Calculated properties

* SiO2/Si(001), Si dangling bond (backed by three Si, a model of the Pb1 centre) near the interface, 0.6 Å into the Si from interface 2, total charge 0, reaction: Si-H + HF → Si-F + H2: HISS (remark: one path at one site in one model; the products have a lower arrangement; not checked against measurements) energy of the final state relative to the neutral passivated site alone and HF in the gas -0.39 eV
* a 4-layer stack of InSe in AbbA BccB AbbA BccB stacking, sites lettered from the bottom, anions in capitals, doped by two symmetric gates, carriers at 300 K, atoms held fixed: DFT (LDA) (remark: not checked against measurements) share of the carriers on layer 3 from the bottom with 1×10¹³ electrons per cm² 0.26, share of the carriers on layer 4 from the bottom with 1×10¹³ electrons per cm² 0.23, share of the carriers on layer 1 from the bottom with 3×10¹³ electrons per cm² 0.25, share of the carriers on layer 2 from the bottom with 3×10¹³ electrons per cm² 0.25, share of the carriers on layer 3 from the bottom with 3×10¹³ electrons per cm² 0.24, share of the carriers on layer 4 from the bottom with 3×10¹³ electrons per cm² 0.25
* zinc monoxide, Mg interstitial migration, path: the lowest for long-range travel within one plane, charge +2: DFT (PBEsol) (remark: a rival form or path lies close; not checked against measurements) lowest principal value of the saddle's elastic dipole less the ground state's orientation average (positive if it expands the crystal) 0.0 eV, middle principal value of the saddle's elastic dipole less the ground state's orientation average (positive if it expands the crystal) 2.2 eV, highest principal value of the saddle's elastic dipole less the ground state's orientation average (positive if it expands the crystal) 3.0 eV
* Si2 surface species on a Mo3Si(110) slab with silicon termination: rev-vdW-DF2 (remark: this method missed its lab check) formation energy (against SiH4(g) and H2(g)) -1.17 eV